Simulation summary

DFT (PBE) gives the WGeSi (0 0 1) surface [C2/m, no. 12] (slab thickness = 12.1 Å) a near-Fermi-level density of states (DOS, window half-width ≈ 0.2 eV) of 0.420 states/eV per atom. r2SCAN meta-GGA predicts that the CoS$_{2}$ (0 0 1) surface [Pa-3, no. 205] (slab thickness = 10.8 Å) has a near-Fermi-level density of states (DOS, window half-width ≈ 0.2 eV) of 0.273 states/eV per atom, a spin polarization P close to the Fermi level of 99.83 % and a largest atomic spin magnetic moment of 1.008 μB. DFT (PBE) gives the (010) surface of NiCuAl [Cm] (4.1 Å film) a near-Fermi-level density of states (DOS, window half-width ≈ 0.2 eV) of 0.830 states/eV per atom. DFT-LDA predicts that a (111) film of In (about 10 Å thick, with Mg for the outermost In) (remark: doubtful) has a near-Fermi-level density of states (DOS, window half-width ≈ 0.2 eV) of 0.374 states/eV per atom. r2SCAN meta-GGA predicts that the NiAl$_{3}$ (0 1 0) surface [C2/m, no. 12] (slab thickness = 8.3 Å) has a near-Fermi-level density of states (DOS, window half-width ≈ 0.2 eV) of 0.380 states/eV per atom. PBE+D3(BJ) gives a sheet of W4SeTe7 [Pm] (1 layer) a near-Fermi-level density of states (DOS, window half-width ≈ 0.2 eV) of 0.200 states/eV per atom. r2SCAN meta-GGA predicts that the L12 PtNi$_{3}$ (1 1 1) surface [Pm-3m, no. 221] (slab thickness = 10.6 Å) (remark: doubtful) has a near-Fermi-level density of states (DOS, window half-width ≈ 0.2 eV) of 0.921 states/eV per atom. r2SCAN meta-GGA gives the Ti$_{4}$C$_{3}$N (11-20) surface [R-3m, no. 166] (slab thickness = 6.1 Å) a near-Fermi-level density of states (DOS, window half-width ≈ 0.2 eV) of 0.452 states/eV per atom.